Within the Bethe-Salpeter equation (on r2SCAN's bands), alpha-cesium chloride (Pm-3m) (gap: G0W0) is found to have a BSE-calculated electron–hole binding energy of the lowest-lying spin-singlet exciton of 0.826 eV, a first bright exciton energy above S1 of 0.000 meV, an E(first non-dark singlet) − E(S1) of 0.000 meV, a total oscillator strength per unit volume of the lowest-energy bright exciton of 3.15 per nm³, a f_osc (first bright exciton, optimal polarization) of 3.1 per nm³ and a singlet–triplet energy gap ΔEST of 139.9 meV. strontium indate (SrIn2O4) (Fd-3m) was studied in the Bethe-Salpeter equation (on r2SCAN's bands), where its BSE-calculated electron–hole binding energy of the lowest-lying spin-singlet exciton equals 0.300 eV and its singlet–triplet energy gap ΔEST equals 27.9 meV.